1. Mo3 Si1 (space group Pm-3n), V_Si–Br complex, Br coordinated by 12 Mo: PBEsol on rescaled r2SCAN geometries (remark: not checked against measurements; the small cell strains the interstitial, raising its energy) binding energy of interstitial bromine to the vacancy excluding ZPE (positive for attraction) 8.29 eV, trapping energy of interstitial bromine at the vacancy (positive if trapping is favourable, including r2SCAN zero-point energy) 8.32 eV
2. Al3 Sc1 (space group Pm-3m), V_Al–Br complex, Br coordinated by 4 Sc and 8 Al: r2SCAN+rVV10 on rescaled r2SCAN geometries (remark: not checked against measurements) binding energy of interstitial bromine to the vacancy excluding ZPE (positive for attraction) 3.79 eV, trapping energy of interstitial bromine at the vacancy (positive if trapping is favourable, including r2SCAN zero-point energy) 3.79 eV
3. RuSi (space group Pm-3m), Br trapped at a vacancy of Ru, Br next to 8 Si and 4 Ru: PBEsol on rescaled r2SCAN geometries (remark: not checked against measurements; the small cell strains the interstitial, raising its energy) binding energy of interstitial bromine to the vacancy excluding ZPE (positive for attraction) 5.40 eV, trapping energy of interstitial bromine at the vacancy (positive if trapping is favourable, including r2SCAN zero-point energy) 5.42 eV